First-principles data

CsRb3Pb4Br12 (Im-3m) by SCAN -> effective mass of electrons 0.22 m₀
Pd-Au-Sn compound Pd4Au3Sn2 (C2/m, No. 12) by DFT-HSE06 -> calculated energy gap 0.0 eV
GdF3 (Pnma), (010) surface, 10.4 Å film by N12 (remark: doubtful: it includes the strain energy of another functional's geometry) -> specific surface energy 0.5 J/m²
La-Ag-Au compound La4Ag3Au (Pm, No. 6) by SevenNet-l3i5 (machine-learned potential) -> v_t (polycrystal) 1.090 km s⁻¹, θ_D from elastic constants 119.9 K
palmierite-type Ba3Nb2O8, germanium atom occupying an oxygen lattice site (Ge_O) (2-fold site), sublattice concentration 1/32 by r2SCAN+D3(BJ)-ATM -> energy of substitution 7.7 eV
ZrP2O6F2, chlorine atom occupying a fluorine lattice site (Cl_F) in a sheet, sublattice concentration 1/6 by TM (remark: doubtful) -> ionization energy 7.8 eV
MnAl6Si2 (P-62m), (10-10) surface, 11.8 Å film by BEEF-vdW (remark: doubtful: it includes the strain energy of another functional's geometry) -> specific surface energy 1.0 J/m²
Sc8BiSb5 (scandium bismuth antimonide) (I-4, No. 82), lead atom occupying an antimony lattice site (Pb_Sb) (site 1 of 2), sublattice concentration 1/10 by MS2 (remark: doubtful: it includes the strain energy of another functional's geometry) -> energy of substitution 1.1 eV
SrLaTeSe (R3m), neutral Se-on-Te antisite, 28-atom cell, from the pure elements by DFT-r2SCAN -> E_form -0.7 eV
fluorite-type PtAl2 (Fm-3m), Ga substituting for Pt, 1 in 16 by DFT-HSE06 -> mean density of states in a window of roughly ±0.4 eV centred on E_F 0.311 states/eV per atom
La8P3NTe4 (R-3m, No. 166) by HSE12s -> mean density of states in a window of roughly ±0.4 eV centred on E_F 0.329 states/eV per atom
YRhPtSi2 (I-4m2), neutral Si vacancy, 25-atom cell by DFT-r2SCAN -> average outward breathing displacement of the defect's nearest neighbours 0.014 angstrom, largest atomic shift in the host crystal 0.052 angstrom
Mg3PtAl3Ge2 (magnesium platinum aluminum germanide) (P-62m, No. 189), antimony atom occupying a germanium lattice site (Sb_Ge), sublattice concentration 1/6 by DFT-HSE06 -> mean density of states in a window of roughly ±0.4 eV centred on E_F 0.131 states/eV per atom
Sc2Hf3N4 (scandium hafnium nitride) (P-3m1, No. 164), (10-11) slab, 10.8 Å slab by DFT-HSE06 -> electron work function 3.4 eV
SrPb2F6 (strontium lead fluoride) (Immm, No. 71), (001) slab, 18.6 Å slab by rev-vdW-DF2 -> ionization energy 6.3 eV
Mg3AuN (magnesium gold nitride) (Pm-3m, No. 221), neutral interstitial magnesium (Mg_i), 40-atom supercell, referenced to the pure elements by PET-OMat-S (machine-learned potential) -> E_form 2.8 eV